First-principles data

1. Ga2TeS (P-6m2): PBE+D3(BJ) (remark: doubtful) isotropic shear modulus μ (Hill approximation) 17.41 GPa, Young's modulus E in the Hill approximation 43.90 GPa, elastic modulus C11 78.58 GPa, elastic modulus C12 32.70 GPa, elastic modulus C13 12.01 GPa, elastic modulus C33 35.19 GPa
2. LiBiPb2O6 (R3, no. 146), substitutional Ta impurity at the Pb site (Ta_Pb) (site 2 of 2), 1/6 substitution: SevenNet-0 (machine-learned potential) ΔE_sub -7.13 eV
3. CsRbBa2I6 (Pmn21): vdW-DF-C09 reciprocal of the direction-averaged inverse hole effective mass 1.003 mₑ
4. ordered Sn0.5Si0.5O2 (010) (Cmmm, no. 65), t_film = 12.8 Å: PW91 conduction band minimum below the vacuum level 5.64 eV
5. CaV2As2 (P-3m1): PBEsol near-Fermi-level density of states (DOS, window half-width ≈ 0.2 eV) 0.477 states/eV per atom
6. GaAlSe3 (Cc): PBE minimum interatomic distance 2.342 Å
7. WMoGe2Si2 (Cm), neutral Si vacancy (next to 5 Ge, 3 Mo and 2 W), 36-atom cell, from the pure elements: PBE E_f 1.85 eV
8. MoCrB8 (C2/m, no. 12), neutral B vacancy (V_B) (site 2 of 4), 30-atom simulation cell: PBE mean radial shift ⟨Δr⟩ of the defect's first neighbours (negative if inward) 0.051 Å, maximum change in position of a host atom 0.229 Å